Calculations on a Ga–H defect pair (Ga_In–H_i) in bixbyite In2O3 [Ia-3] (charge +1, C1 symmetry, local vibrational mode: the 2nd highest of 4, a bend or wag of H across its bond to O) with RPBE at r2SCAN's lattice yield a ν_harm of 999 cm^-1.